Q: What does r²SCAN give for an O atom (bonded to 2 In and 1 Ga; 3.37 Å from the defect) at interstitial H (charge -1; as a hydroxyl; nearest metals Ga at 2.7 Å, In at 2.8 Å, In at 2.8 Å, Zn at 2.9 Å and In at 2.9 Å) in glassy InGaZnO4 (remark: such values missed their lab check; a learned potential made the glass; it may ionize in a larger cell; metals trap two of the electrons, and in HSE06 such forms are almost never as stable as charge +1)?
A: The oxygen-17 quadrupolar coupling C_Q is 4.47 MHz and the EFG asymmetry parameter η is 0.35.